Simulation summary

According to r2SCAN meta-GGA, O_i near the SiO2/4H-SiC(1-100) interface (0.0 Å into the 4H-SiC from interface 2, bonded to 2 Si at charge +1, bonded to 2 Si at charge -2) (remark: one site in one model; a metastable level in HSE06; its rebonding leaves an atom further out short of a bond; the defect moves or rebonds away from this site; its depth differs with its charge; the same calculation in HSE06 missed its lab check) has a defect level (-1/-2) above EV of 4H-SiC of 1.53 eV.